Calculated properties

InGaZnO4 [P2/m, #10], vacancy-hafnium pair (v_Ga–Hf_In), Ga and Zn ordered in rows, charge -2, on the In site with 6 O at 2.15 to 2.21 Å, atom: O with 1 Ga at 1.80 Å and 2 Zn at 1.88 to 2.01 Å, 2.2 Å from the defect
functional: HSE06 ΔSCF on r²SCAN geometries
remark: such values missed their lab check
O 1s core-level shift relative to the same site in the perfect crystal: -1.91 eV
O 1s binding energy minus its site-averaged value in the defect-free lattice: -1.64 eV